Computed values

At the r2SCAN+rVV10 with HSE06 band edges level, the point defect V(P) in Rb6InP3S14 (space group C2/c) (Wyckoff 4e, x = 0, y = 0.94, z = 0.25) (remark: further charges may be stable) shows a no. of unpaired electrons for defect charge +1 of 0.00, a no. of unpaired electrons for defect charge 0 of 1 and a no. of unpaired electrons for defect charge -1 of 0.00.